Compound	Case	Method	Result
(La, Mo):Hf₀.₅Zr₀.₅O₂, antipolar orthorhombic Pbca, La/(all cations) = 12.5%, Mo/(all cations) = 6.25%	relaxed lattice parameters and positions (zero stress), one Hf₁₃Zr₁₃La₄Mo₂O₆₄ SQS, no configurational averaging	r²SCAN+rVV10	effective CN of Mo 5.5; mean bond length around Mo 1.927 Å; effective CN of O 3.1; mean bond length around O 2.130 Å
cation-codoped polar orthorhombic ZrO₂ containing Mg (3.12% of cation sites) and Mo (3.12% of cation sites)	relaxed lattice parameters and positions (zero stress), one Zr₃₀MgMoO₆₄ SQS, no configurational averaging	r²SCAN+rVV10	effective CN of Mo 5.9